| formula | space group | functional | result |
|---|---|---|---|
| AmB2O4Cl | P-1 | DFT-r2SCAN | conduction-band effective mass 16° off the ac-plane normal 18 m₀; m_e* at 15° from a 33 m₀ |
| CaZn2(AsO4)2 | P-1 | DFT-r2SCAN | m_e* at 30° from a 0.40 m₀; electron mass 19° off the c-axis 0.44 m₀; conduction-band effective mass 19° off the ac-plane normal 0.46 m₀ |
| BiScS3 | No. 11 | r2SCAN+rVV10 | m_e* at 21° from the ab-plane normal 0.38 m₀; electron effective mass along the b axis 0.58 m₀; m_e* at 21° from a 3.6 m₀ |
| Cs2BaNp2O7 | No. 139 | DFT-r2SCAN | conduction-band effective mass parallel to the ab plane 4.5 m₀ |
| C20H20N2O8Zn | No. 2 | r2SCAN+rVV10 | effective electron mass in the a direction 1.8 m₀; electron mass 12° off the [011] direction 20 m₀ |
| Tl2FeVF6 | No. 139 | r2SCAN+U | conduction-band effective mass parallel to the ab plane 0.51 m₀; electron effective mass along the c axis 0.41 m₀ |
| HgPdF4 | No. 14 | DFT-r2SCAN | electron effective mass along the b axis 0.51 m₀; electron mass 18° off the [10−1] direction 0.53 m₀; electron mass 19° off the [101] direction 0.62 m₀ |
| SrCdZnO3 | No. 11 | DFT-r2SCAN | electron effective mass along the b axis 0.28 m₀; electron mass 23° off the [10−1] direction 0.29 m₀; electron mass 2° off the [101] direction 0.32 m₀ |